r2SCAN + harmonic transition-state theory predicts that C hopping between interstitial positions in Ta₅N₆ (P6₃/mcm) (direction of highest diffusivity, parallel to the (001) plane, at equilibrium C replaces one N and pushes it off its site) (remark: not checked against measurements; the real crystal is probably full of vacancies, unlike this ideal one; most of the impurity would be trapped at vacancies, so a measured diffusivity would be lower) has a log10 of the diffusivity in m²/s (100 °C) of -47.7, a log10 of the diffusivity in m²/s (400 °C) of -28.8, a log10 of the diffusivity in m²/s (800 °C) of -20.0, an activation energy of diffusion (Arrhenius slope at 400 °C) of 3.15 eV and a log10 of the diffusion prefactor D0 in m²/s (400 °C) of -5.2.
PBEsol + harmonic transition-state theory on rescaled r2SCAN geometries and vibrations gives B hopping between interstitial positions in V₂AlC (P6₃/mmc) (slowest direction, parallel to [001]) (remark: not checked against measurements; most of the impurity would be trapped at vacancies, so a measured diffusivity would be lower) a log10 of the diffusivity in m²/s (100 °C) of -42.5, a log10 of the diffusivity in m²/s (400 °C) of -26.1, a log10 of the diffusivity in m²/s (800 °C) of -18.5, an activation energy of diffusion (Arrhenius slope at 400 °C) of 2.71 eV and a log10 of the diffusion prefactor D0 in m²/s (400 °C) of -5.8.